crystal	symmetry	method	total energy with respect to the P6422 structure [meV/atom]
WSi₂	Fm3̄m	PET-OMat-S (machine-learned potential)	787.9